DFT results

Formula & Symmetry & System & Theory & Strain energy Es [meV atom⁻¹] & Average of the two in-plane principal stresses (tension taken as positive) [GPa] \\
\hline
wurtzite MgO & P63mc & +3% biaxial strain in the (11-20) plane, other dimensions held & PET-OMat-S (machine-learned potential) & 15.84 & 6.617 \\